Computed values

formula & space group & case & functional & energy of a vacancy of Cu with the RPA's correction [eV] \\
\hline
CuPd$_2$Zr & I4/mmm & neutral vacant copper site (VCu) & r2SCAN with the RPA's correction & 1.43 \\